| Crystal | Space group | Case | Functional | Remark | Result | observed |
|---|---|---|---|---|---|---|
| MoSiC2 | P3m1 | - | SevenNet-0 (machine-learned potential) | - | formation energy from the elements 0.16 eV atom⁻¹ | - |
| rh-indium(III) oxide | - | Ge_In, 1/16 substitution | DFT-PBEsol | - | substitution energy E_sub 0.51 eV | - |
| CuAu-I GaAlAs2 | - | neutral V_As, 32-atom supercell | DFT-PBE | doubtful | net μ_spin per cell 0.319 μ_B; highest spin moment of any atom 0.030 μ_B | - |
| ZrTe2 (zirconium ditelluride) | P-3m1 | - | PBE+D3(BJ) | - | volume per atom 28.3 Å³ per atom | - |
| Li2MgTl | Fm-3m | - | PW91 | - | D(E) averaged from about 0.2 eV below to about 0.2 eV above EF 0.289 states/eV per atom; mean magnitude of the group velocity on the Fermi surface 10.93 10⁵ m/s | - |
| BiSb | - | (11-20) film, about 9 Å thick, with Pb for the outermost Sb | DFT-PBEsol | - | D(E) averaged from about 0.2 eV below to about 0.2 eV above EF 0.611 states/eV per atom | - |
| GaAlPSb | P3m1 | neutral Sb_P, vs. pure elements, 36 atoms/cell | MACE-MPA-0 (machine-learned potential) | - | E_form 0.30 eV | - |
| Ni2AlSb | Pmn2_1 | - | DFT-PBE | - | D(E) averaged from about 0.2 eV below to about 0.2 eV above EF 0.359 states/eV per atom | - |
| WMoGe2Si2 | Cmmm | - | DFT-PBE | - | lowest q = 0 optical phonon frequency ν_opt (minus sign if imaginary) 153.9 cm^-1 | - |
| Ti4Si3Ge | Fmmm | - | vdW-DF-cx | - | D(E) averaged from about 0.4 eV below to about 0.4 eV above EF 0.610 states/eV per atom | - |
| Co | Fm-3m | - | DFT-PBEsol | - | net magnetic moment μ 1.63 μB/atom | saturation moment per atom 1.7 μB (close-packed cubic) |
| TaSi | P6_3/mmc | (0001) surface plane, slab thickness = 9.8 Å | DFT-PBE | doubtful: it includes the strain energy of another functional's geometry | γ_surf 1.21 J/m² | - |
| Ga4AlSb5 | Cm | neutral Sb-on-Ga antisite (site 3 of 4), 30-atom cell, from the pure elements | DFT-PBE | doubtful | E_form 1.61 eV | - |
| Ge3Si | P6_3mc | (10-10) surface plane, d_slab = 13.9 Å, hydrogen termination | DFT-PBE | - | electron affinity 3.75 eV | - |
| h-MgO | P63/mmc | neutral Mg vacancy, 32-atom cell | DFT-PBE | - | net μ_spin per cell 1.955 μ_B; highest spin moment of any atom 0.296 μ_B | - |
| Cs5AgS3 | P-62m | - | PBEsol+D3 | - | orientationally averaged effective hole mass (harmonic average) 1.759 m_e | - |
| MnBi2Te4 | R-3m | sheet, 2 layers | optB88-vdW | - | highest spin moment of any atom 4.425 μ_B | - |
| Ga5P3As2 | R3m | - | r2SCAN+D4 | doubtful: it includes the strain energy of another functional's geometry | formation energy from the elements -0.47 eV atom⁻¹ | - |
| Fe2Co3Al | P4/mmm | - | DFT-PBE | - | D(E) averaged from about 0.4 eV below to about 0.4 eV above EF 0.514 states/eV per atom; spin polarization near EF -28.82 %; highest spin moment of any atom 2.797 μ_B | - |
| anti-Ruddlesden–Popper Ca4As2O | I4/mmm | (100) surface, 9.0 Å film | DFT-HSE06 | - | calculated band gap 1.13 eV | - |
| InGaSeTe | P3m1 | sheet, 2 layers | r2SCAN+D3(BJ) | doubtful | electron affinity 4.19 eV | - |
| NbRh | P4/mmm | (110) surface plane, slab thickness = 8.0 Å | DFT-PBEsol | - | γ_surf 2.79 J/m² | - |
| WC-type tantalum carbide | P-6m2 | (11-20) surface plane, slab thickness = 9.2 Å | DFT-PBE | - | average nearest-neighbor distance ⟨dNN⟩ 2.176 Å; film thickness t from the outermost nuclear positions 7.384 Å; smallest interatomic separation 2.045 Å | - |
| NaLi3Ta2Nb2O12 | Cm | - | DFT-PBE | doubtful | orientationally averaged effective hole mass (harmonic average) 3.735 m_e | - |
| Mg4GeSiO8 | Ima2 | neutral V_Mg (site 3 of 4), vs. pure elements, 28 atoms/cell | DFT-r2SCAN | doubtful: it includes the strain energy of another functional's geometry | E_form 9.31 eV | - |
| SrPd2As2 | I4/mmm | neutral V_Sr, 25-atom supercell | DFT-r2SCAN | - | D(E) averaged from about 0.4 eV below to about 0.4 eV above EF 0.483 states/eV per atom | - |
| YSc2In2N5 | I4mm | (110) surface plane, slab thickness = 9.4 Å | revTPSS | - | VBM depth below vacuum 3.79 eV | - |
| SrBiO2Cl | Cmcm | (100) surface, 11.4 Å film | r2SCAN+D3(BJ) | - | electron affinity 4.06 eV | - |
| SnO2 (tin dioxide) | P6_222 | - | DFT-r2SCAN | doubtful: it includes the strain energy of another functional's geometry | formation energy from the elements -1.42 eV atom⁻¹ | SnO2 (rutile, P42/mnm): formation enthalpy -138.8 kcal/mol, or -2.006 eV/atom |
| 3R-molybdenum diselenide | - | 2D sheet, 3 monolayers | DFT (LDA) | doubtful | electron affinity 4.38 eV | - |
| Ti2CN | P-3m1 | (10-10) surface plane, slab thickness = 10.4 Å | DFT-PBE | - | E_vac − EF 2.99 eV | - |
| B2 NiAl | Pm-3m | (110) surface, 12.2 Å film | DFT-PBEsol | - | calculated band gap 0.00 eV | bulk NiAl (CsCl structure, Pm-3m): band gap 0 eV (metallic, no gap) |